| Compound | Space group | Functional | Specific surface energy [J/m2] |
|---|---|---|---|
| BPt₂Sc(112̄0) surface | P6₂22 | r2SCAN | 1.9 |